Simulation summary

| Formula | Space group | Method | Bulk modulus [GPa] |
|---|---|---|---|
| CuAg3Sn2S4Se2 | P1 | PET-OMAD-S (machine-learned potential) | 57 |
| Sc6BiSe3 | P21/m | DFT (PBEsol) | 70 |